Calculations on a neutral missing Pd atom (v_Pd) (5-fold site) in La2Pd3InSn4 (P-4m2, no. 115) (30-site supercell, all Δμ = 0 relative to the elemental phases) with WC (remark: doubtful: it includes the strain energy of another functional's geometry) yield an E_form of 1.13 eV.
Calculations on a neutral Ir self-interstitial (Ir_i) in BaIrGa2 (P6_3/mmc, no. 194) (32-site supercell, all Δμ = 0 relative to the elemental phases) with PBEsol (remark: doubtful) yield an E_form of 1.10 eV.
With optB88-vdW, we obtain for a neutral Pt-on-Ca antisite in SrCa2Pt8Pd (C2/m) (36-atom cell, from the pure elements) (remark: doubtful: it includes the strain energy of another functional's geometry) an E_form of 3.36 eV.
With PBEsol, we obtain for a neutral missing O atom (v_O) (site 2 of 2) in K2SnTeO6 (R3, no. 146) (30-site supercell, all Δμ = 0 relative to the elemental phases) an E_form of 2.75 eV.